Simulation summary

Q: What does r²SCAN give for Pt3CuGa (C2/c)?
A: The ηQ(Cu) is 0.19.

Task: estimate the r²SCAN result for VAu2 (Immm).
Answer: Au-site Vzz -14.7 ×10²¹ V/m² and ηQ(Au) 0.16